* stannite Cu2CdSnSe4 (space group I-42m), neutral tin monovacancy (V_Sn), 32-atom cell, chemical potentials of the pure elements: r2SCAN (remark: doubtful: it includes the strain energy of another functional's geometry) defect formation energy 2.9 eV
* Al2SeS (space group P-6m2), neutral Se-on-S antisite, 32-atom cell, from the pure elements: r2SCAN+rVV10 (remark: doubtful: it includes the strain energy of another functional's geometry) defect formation energy 0.4 eV